r²SCAN shifted to the HSE06 gap predicts that Pm<sub>3</sub>DyO<sub>6</sub> (R-3) (remark: 4f levels left out) has a lowest photon energy with direct absorption coefficient α<sub>dir</sub> ≥ 1 μm⁻¹ of 5.58 eV, a calculated absorption onset energy minus bandgap of 0.11 eV, a lowest photon energy with direct absorption coefficient α<sub>dir</sub> ≥ 10 μm⁻¹ of 6.38 eV, an absorption coefficient at 589 nm from direct transitions of 0.00 per μm and an ideal solar cell efficiency η (thickness L = 0.5 μm, direct absorption) of 0.0 %. r2SCAN gives Rb<sub>3</sub>Ag(SeO<sub>4</sub>)<sub>2</sub> (P-3m1) a calculated electronic band gap of 2.94 eV. r²SCAN+rVV10 predicts that CuPt-ordered InAs<sub>0.5</sub>P<sub>0.5</sub> has an electron band mass of 0.05 m0. r2SCAN gives CaNiSi3 (Cmmm) a C<sub>11</sub> of 208 GPa, a C<sub>12</sub> of 63.6 GPa, a C<sub>13</sub> of 39.8 GPa, a C<sub>22</sub> of 264 GPa, a C<sub>23</sub> of 48.5 GPa and a C<sub>33</sub> of 177 GPa.